DFT results

At the r²SCAN ΔSCF level, Se on Si's site next to Sn on Si's site in diamond cubic Si [Fd-3m] (charge 0, atom: Se with 3 Si at 2.53 Å and 1 Sn at 2.70 Å, part of the defect) (remark: such values missed their lab check, which had only other elements; one k-point can split like atoms by about 0.3 eV) shows an initial-state component of the Se 3d XPS chemical shift, referenced to selenium substituting for silicon in the 0 charge state of -0.13 eV.
According to ωB97M-V//r²SCAN+rVV10, AlCl3 adsorbed on fluorinated monoclinic HfO2(-111), with 18.3 F per nm² (coverage 0.76 per nm², intact) (remark: not checked against measurements; counts from the monomer, though the vapour can be largely dimers; the surface is metastable, as it has a lower form; a bond of the surface opens) has an adsorption energy E_ads (negative = exothermic) of -1.67 eV.
At the r²SCAN level, (111) cleavage with Zn replacing Cu atoms at the fracture plane in Cu [Fm-3m] (4.52 Zn per nm² or 1 per 4 primitive cells of the plane, neutral cell, cut between atomic planes 2.06 Å apart, with Zn in the crystal before cleaving) shows a Bader charge on Zn of 0.27 e, a minimum Zn-Cu distance of 2.527 Å and a sheet-normal dilatation of 0.06 Å.
According to rev-vdW-DF2, the intralayer Se interstitial in freestanding monolayer 2H-WSe2 under 4% biaxial tensile strain (remark: the same atoms are lower as another defect; such values missed their lab check) has an E(0/+) - E_VBM of 0.54 eV, an E_CBM - E(0/+) of 0.55 eV and a vacuum-referenced (+1/0) charge transition level of -4.88 eV.